DFT results

At the r²SCAN level, ordered Hg₀.₅Zn₀.₅Te (I4̄2d, no. 122) shows a mean atomic volume of 32 Å3/atom. At the r2SCAN+rVV10 level, GeVO₄F (P2₁/m, no. 11) shows a mean atomic volume of 12 Å3/atom. At the r2SCAN+rVV10 level, CoSiSe (P2₁/c, no. 14) shows a mean atomic volume of 15 Å3/atom. At the HSE06 level, InNiMgSc (F4̄3m, no. 216) shows a mean atomic volume of 17 Å3/atom.